First-principles data

With WC, we obtain for germanium (Ge) a bulk modulus B0 of 68 GPa. Experiment gives Ge (Fd-3m) a bulk modulus of 77.8 GPa. With LDA, we obtain for a sheet of Mn2SeTe (space group P4mm) (3 layers) an electronic DOS in a window of about ±0.2 eV centered on the Fermi energy of 0.665 states/eV per atom, a spin polarisation in the vicinity of the Fermi level of 47.55 % and a largest atomic spin magnetic moment of 1.587 Bohr magnetons. With r²SCAN, we obtain for ilmenite-type MnNiO3 (space group R-3) a largest atomic spin magnetic moment of 2.424 Bohr magnetons. When MnNiO3 (R-3) is measured, the ordered moment is 2.2 μB (for Mn, neutron diffraction). With r²SCAN, we obtain for a sheet of 2H-MoTe2 (space group P63/mmc) (1 layer) an effective mass of electrons of 0.53 mₑ. Calculations on the (10-10) facet of Na2MgPb (space group P6_3/mmc) (17.8 Å film) with WC (remark: doubtful: it includes the strain energy of another functional's geometry) yield a surface energy γ of 0.66 J m-2. Calculations on an O substitutional on N (ON) (next to 1 Ga and 3 In) in In2GaN3 (space group P6_3mc) (1 in 18) with r²SCAN yield a calculated E_LUMO − E_HOMO of 0.000 eV. Calculations on In3PSb2 (space group I-4m2) with PET-OMAD-S (machine-learned potential) yield a mean atomic volume of 31.3 Å^3/atom. Calculations on an As substitutional on O (AsO) (next to 6 Mg) in Mg6CdZnO8 (space group P4/mmm) (1 in 16) with PBE+D3(BJ) (remark: doubtful: it includes the strain energy of another functional's geometry) yield an energy of substitution of 8.76 eV.